zincblende gallium(III) arsenide in F-43m, Se(As)-H(i) complex, charge 0, C3v symmetry, local vibrational mode: the highest of 2, mainly a stretch of Ga-H | r2SCAN | harmonic frequency shift on replacing the defect's hydrogen with deuterium: -496.7 cm^-1 | harmonic H/D frequency ratio with the defect's H replaced by D: 1.407
wurtzite gallium(III) nitride, B(Ga)-Ga(i) complex, charge 0, Cs symmetry, local vibrational mode: the 2nd highest of 4, mostly of atoms other than the defect's B | r2SCAN | harmonic ¹⁴N → ¹⁵N isotope shift for an N atom 1.32 Å from the defect B atom: -17.9 cm^-1
bixbyite yttria, Si(Y)-O(i) complex, charge +1, C1 symmetry, local vibrational mode: the 4th highest of 5 | r2SCAN (remark: its lab check passed, but had no case like this) | change in harmonic wavenumber when the defect's silicon-28 atom is replaced by silicon-30: -3.5 cm^-1